Computed values

formula; system; method; remark; result
dissociation of adsorbed HCHO into adsorbed CH₂ and O on CO-precovered Mo(110) (12.5 CO per nm²); 1.12 nm² cell; RPBE//rev-vdW-DF2; -; "activation energy of the reverse reaction from the separately adsorbed products 2.03 eV; transition-state energy relative to that on the clean surface, both referenced to the gas phase 2.85 eV"
CoCl₂* → CoCl* + Cl* on Si-terminated CoSi₂(111) with 9.0 Cl nm⁻² preadsorbed; 1.12 nm² cell; r²SCAN+rVV10//rev-vdW-DF2; "the same calculation in rev-vdW-DF2 missed its lab check on clean surfaces' barriers; the surface itself rearranges; the layer rearranges into a higher form than its reference, and a lower one may exist; the saddle has no imaginary mode on a rigid slab; may include a further rebuilding of the surface; the saddle is mainly another motion than the bond's breaking"; activation energy of the reverse reaction from the separately adsorbed products 0.55 eV
Si₃H₈* → SiH₃SiH₂SiH₂* + H* on Co/Si-terminated CoSi(100) with 1.9 Cp/nm² preadsorbed; 1.56 nm² cell; rev-vdW-DF2; "this method missed its lab check on clean surfaces' barriers; an adsorbate has partly split"; activation energy of the reverse reaction from the separately adsorbed products 0.69 eV
reaction H2O* + O* → 2 OH* on Ni/Si-terminated NiSi(111) precovered with 13.0 O per nm²; 1.16 nm² cell; optB88-vdW//rev-vdW-DF2; "the same calculation in rev-vdW-DF2 missed its lab check on clean surfaces' barriers; the surface itself rearranges; the layer rearranges into a lower form than its reference; an adsorbed state may be short-lived; the layer has a lower arrangement that the search missed; may include a further rebuilding of the surface; the products may have a lower form, or attract; the top lies below the separated reactants or products"; activation energy of the reverse reaction from the separately adsorbed products -0.60 eV